BaHfV₂O₈ (P3̄m1), N substitutional on O (N_O) (3-fold site), x_N = 4.17% by HSE06 => calculated gap between filled and empty levels 2.239 eV, net spin moment of the cell 1 μB, largest spin moment on one atom 0.630 μB
CaLa₂Se₄ (I4̄2d), Cl substitutional on Se (Cl_Se), on 1 of 16 sublattice sites by r²SCAN => lattice constant a 9.013 Å, lattice constant c 9.155 Å, mean distance from the doped site to its 9 nearest neighbours 3.348 Å, change in volume per atom -0.024 %
NbAu₂ (P6/mmm) by HISS => density of states within about 0.4 eV of the Fermi level 0.240 states/eV per atom
FeSi2 (P4/mmm), Ir substituting for Si, 1 in 16 by TASK => density of states within about 0.4 eV of the Fermi level 0.316 states/eV per atom
Mn₃N₂ (R3̄c), (0001) face, 6.8 Å thick by AM05 (remark: doubtful: it includes the strain energy of another functional's geometry) => surface energy 1.10 J/m²
KNaZnSe₂ (C2/c), (001) face, 8.1 Å thick by r²SCAN+D3(BJ) => calculated band gap 2.50 eV
Sc₃GaAlN₅ (Imm2), (010) face, 8.8 Å thick by r²SCAN => surface energy 1.13 J/m²
Mo (Im3̄m) by HSE06 => density of states within about 0.4 eV of the Fermi level 0.472 states/eV per atom
Sr2CoB2O6 (C2/m) by r²SCAN (remark: not the ground state) => lattice constant a 9.150 Å, lattice constant b 5.110 Å, lattice constant c 6.070 Å
BaAuIn2Si (I4mm), (100) surface, 6.9 Å film by HSE06 (remark: doubtful: it includes the strain energy of another functional's geometry) => surface energy 0.66 J/m²
Ti₇NbN₈ (R3̄m) by r²SCAN+D3(BJ) => formation energy -1.93 eV per atom
Zr₅Ru (P4/mmm) by HSE06 => density of states within about 0.4 eV of the Fermi level 0.849 states/eV per atom
SrPbHf₂O₆ (Imm2), neutral O monovacancy (V_O) (site 1 of 3), 30-atom supercell by HSE06 => largest shift of a host atom 0.377 Å
Li2AgVS3Se (Cm) by SCAN (remark: doubtful: it includes the strain energy of another functional's geometry) => energy of mixing from Ag3VS3Se and Li3VS3Se in the R3m structure -11.97 meV/atom
Hf2RuSi2 (P4/mbm), neutral Si interstitial, 30-atom cell by LAK => density of states within about 0.4 eV of the Fermi level 0.342 states/eV per atom
Hf₂NbVN₄ (Cm), (010) face, 7.8 Å thick by r²SCAN => density of states within about 0.2 eV of the Fermi level 0.395 states/eV per atom
BaCaPb (P4/nmm), (101) face, 8.9 Å thick by r²SCAN+rVV10 => ionization energy 3.74 eV
ullmannite-type IrBiTe, (001) face, 9.8 Å thick by HSE06 => calculated smallest direct gap 0.677 eV
SrFeO₂Cl (C2/m) by CHGNet 0.3.0 (machine-learned potential) (remark: not the ground state) => lowest optical phonon at the zone centre (negative if imaginary) 60.55 cm⁻¹
Ti₂Co₂Cu₂GaAl (P4̄m2) by PBEsol => density of states within about 0.4 eV of the Fermi level 0.758 states/eV per atom
Pb2CGe (R3m) by r²SCAN => lattice constant a 4.092 Å, lattice constant c 20.85 Å, density 8.221 g/cm³, mean distance to the nearest neighbour 2.426 Å, shortest distance between two atoms 2.295 Å
ordered Sr₀.₈Ca₀.₂O (I4/m), (110) face, 5.6 Å thick by vdW-DF => electron affinity 0.62 eV
tetragonal HfO₂, (101) face, 14.6 Å thick by r²SCAN => electron affinity 2.26 eV; vs observed: HfO2 (phase not stated): electron affinity = 2.7 eV
Cs₂ScCoBr₆ (P3̄m1), neutral Cs monovacancy (V_Cs), 30-atom supercell by B3LYP => calculated widest gap near the Fermi level 1.899 eV, calculated gap between filled and empty levels 0.558 eV, net spin moment of the cell 7 μB, largest spin moment on one atom 2.155 μB